r2SCAN+rVV10 predicts that tetragonal TiTaMn (110) in I4mm, tetragonal (10.7 Å thick film) has a density of states within about 0.2 eV of the Fermi level of 0.745 states/eV per atom. GGA-PBEsol predicts that orthorhombic Ta4Ga2N (100) in Pbam, orthorhombic (3.6 Å thick film) has a work function of 4.31 eV. HSE gives v_O^{×} (4-fold site) in tetragonal BaTa2O6 in P4/mmm, tetragonal (36-atom cell, μi = μi(pure element)) (remark: doubtful: it includes the strain energy of another functional's geometry) a defect formation energy of 6.65 eV. rigid-ion Morse (force field) gives monoclinic CaAl2O4 (010) in P21/m, monoclinic (7.5 Å thick film) a surface energy of 1.60 J/m2. GGA-PBEsol predicts that orthorhombic W2TiVO8 (010) in Imm2, orthorhombic (10.1 Å thick film) (remark: doubtful) has a work function of 4.63 eV. HISS predicts that P_O (next to 2 Ge and 1 Si) in orthorhombic ordered Ge0.5Si0.5O2 in Cmmm, orthorhombic (1 out of 32) has a theoretical widest gap near the Fermi level of 3.476 eV, a theoretical gap between filled and empty levels of 3.476 eV, a net spin moment of the cell of 1 μB and a largest spin moment on one atom of 0.455 μB. r²SCAN gives HfZrTi2N4 in P4mm a volume of 10.8 Å³/atom. HSE gives tetragonal V2PdAu5 in I4/mmm, tetragonal a density of states within about 0.4 eV of the Fermi level of 0.374 states/eV per atom, a spin polarisation near the Fermi level of 27.64 % and a largest spin moment on one atom of 2.673 μB. r²SCAN gives Ga_Pt in tetragonal Pt2Cu3 in P42/m, tetragonal (1 out of 12) a density of states within about 0.4 eV of the Fermi level of 0.466 states/eV per atom. BEEF-vdW gives the (100) surface of BaAl2Te4 in P4/nbm (16.9 Å film) an electron affinity of 3.87 eV. r²SCAN gives tetragonal Ca4Au5In (110) in P4/mmm, tetragonal (5.0 Å thick film) a mean distance to the nearest neighbour of 2.943 Å, a distance between the film's outermost nuclei of 3.271 Å and a shortest distance between two atoms of 2.921 Å. DFT-LDA gives hexagonal FeGa2Al6 (10-10) in P-62m, hexagonal (6.1 Å thick film) a density of states within about 0.2 eV of the Fermi level of 0.571 states/eV per atom, a spin polarisation near the Fermi level of -17.03 % and a largest spin moment on one atom of 0.650 μB.